Calculated properties

GGA-PBEsol gives Y₂Zn₁₇ intermetallic in R-3m (+2.4% biaxial strain in the (0001) plane, other dimensions held) a reflectance at 589 nm of 67.44 %, a refractive index at 589 nm of 4.126, an extinction coefficient at 589 nm of 4.940, a refractive index at 193 nm of 0.386 and an extinction coefficient at 193 nm of 2.071.